Calculated properties

[r2SCAN+rVV10 on rev-vdW-DF2 geometries] Rh(111) (clean surface), ordered monolayer of the carboxylic acid C8H8O2 (R-COOH → RCOO* + ½ H2, R = benzyl), grafting density 4.6 molecules/nm², 2 per simulation cell (remark: this kind of calculation missed its lab check; such changes were mostly too negative): work function shift ΔΦ on coating = -1.43 eV